DFT results

| compound | space group | theory | result |
|---|---|---|---|
| Co1 Mn3 Nb2 | R3̄m | MACE-MPA-0 (machine-learned potential) | lowest q = 0 optical phonon frequency ν_opt (minus sign if imaginary) 41.71 cm-1 |
| ordered Ga₀.₂In₀.₈P₀.₄As₀.₆ | R3m | PET-OMat-S (machine-learned potential) | lowest q = 0 optical phonon frequency ν_opt (minus sign if imaginary) 33.89 cm-1 |
| Ba1 Mn1 O8 Sb2 | C2/m | MACE-MPA-0 (machine-learned potential) | lowest q = 0 optical phonon frequency ν_opt (minus sign if imaginary) 27.78 cm-1 |
| Co4 Fe4 Pt1 | I4/mmm | MACE-MPA-0 (machine-learned potential) | lowest q = 0 optical phonon frequency ν_opt (minus sign if imaginary) 105.5 cm-1 |
| Cu1 Pt4 Zn3 | I4/mmm | PBEsol | lowest q = 0 optical phonon frequency ν_opt (minus sign if imaginary) 79.93 cm-1 |
| Ag7 Al1 | Fm3̄m | HSE06 | lowest q = 0 optical phonon frequency ν_opt (minus sign if imaginary) 48.18 cm-1 |
| As7 B6 In1 | R3 | SOGGA | lowest q = 0 optical phonon frequency ν_opt (minus sign if imaginary) 107.1 cm-1; average high-frequency dielectric constant 11.67; directionally averaged long-wavelength refractive index 3.416; birefringence Δn (ne − no) 0.009 |
| Fe1 Pt3 Si4 Y2 | P4̄m2 | PBEsol | lowest q = 0 optical phonon frequency ν_opt (minus sign if imaginary) 75.87 cm-1 |